Computed values

V2MoCr (P4/mmm, #123); SevenNet-0 (machine-learned potential); softest optical mode frequency at q = 0 (negative if unstable): 79.15 cm⁻¹
K2PdF6 (P-3m1), neutral K vacancy, 27-atom cell, from the pure elements; SevenNet-l3i5 (machine-learned potential); formation energy: 5.42 eV
LaCeInGe2 (Cmmm, #65); LDA (remark: doubtful: it includes the strain energy of another functional's geometry); enthalpy of formation: -0.70 eV per atom
Pt4NiCu5 (C2/m); SevenNet-l3i5 (machine-learned potential); atomic volume: 13.3 Å^3/atom
V2SnPt2Se10 (Cm, #8), two-dimensional structure, 2 monolayers; HSE06+D3(BJ) (remark: doubtful: this k-mesh is coarse for a metal); VBM depth below vacuum: 5.84 eV
Ti2Ir2Co2ZnGa (P-4m2, #115), Al substituting for Zn (Al_{Zn}), 1-in-4 replacement; PBEsol; substitutional energy: -1.15 eV
V2Mn3Al (P4/mmm), Ti substituting for Mn (next to 6 Mn and 8 V), 1 in 12; PBEsol+DMFT; long-time d-shell moment in the paramagnet (maximum over sites): 0.560 Bohr magnetons; highest instantaneous on-site magnetic moment of the d electrons: 2.014 Bohr magnetons
Sc2SbS(11-20) (R-3m, #166), 9.5 Å slab; HSEsol+SOC; density of states N(E) averaged over approximately E_F ± 0.2 eV: 0.361 states/eV per atom
Mo3S3Se2Te (P3m1, #156), neutral S vacancy (V_{S}) (site 2 of 3), supercell size: 36 atoms; r2SCAN+D3(BJ) (remark: doubtful); total magnetic moment per cell: 0.247 Bohr magnetons; largest on-site spin moment: 0.078 Bohr magnetons
IrCu3(100) (P4/nmm, #129), 6.7 Å slab; SG4; WF: 4.58 eV
W2TiMoTe8 (P-6m2, #187), neutral interstitial O atom (O_{i}), supercell size: 36 atoms; HSE12s; density of states N(E) averaged over approximately E_F ± 0.4 eV: 0.156 states/eV per atom
Sc4As3Se (Cmmm), I substituting for Se, 1 in 4; r2SCAN+D3(BJ)-ATM; density of states N(E) averaged over approximately E_F ± 0.4 eV: 0.306 states/eV per atom
CsAcSSe (R3m, #160), neutral antisite S on the Se sublattice (S_{Se}), 28-atom simulation cell, with respect to the elemental phases; MACE-MPA-0 (machine-learned potential); formation energy: -0.14 eV
diarsenic trioxide, two-dimensional structure; HSE06; conduction band minimum below the vacuum level: 1.71 eV
In4Se3S2 (C2/m, #12); LDA (remark: doubtful: it includes the strain energy of another functional's geometry); enthalpy of formation: -0.57 eV per atom
Ba8AuIn2(001) (C2/m, #12), 22.7 Å slab; r2SCAN+D4+SOC (remark: doubtful: the cells may differ in a second way, such as a distortion that only some of them made, so their differences needn't come from the stated change); WF: 2.13 eV